Si₃C₂Ge (space group Pmm2), point defect In_Si (site 2 of 4), 1 of 12 replaced by PBEsol → density of states within about 0.4 eV of the Fermi level 0.115 states/eV per atom
Co₃NiSi₈ (cobalt nickel silicide) (space group Pm3̄m), point defect Va_Si[0], supercell of 24 atoms by LAK → density of states within about 0.4 eV of the Fermi level 0.335 states/eV per atom
Sn₆Ge₃Si₅ (space group P1), point defect Va_Si[0] (next to 1 Ge and 3 Si), supercell of 28 atoms by LDA → density of states within about 0.4 eV of the Fermi level 0.248 states/eV per atom
A15 V₃Sn (space group Pm3̄n), point defect Pb_Sn, 25% Pb-doped by r2SCAN (remark: doubtful) → density of states within about 0.4 eV of the Fermi level 1.065 states/eV per atom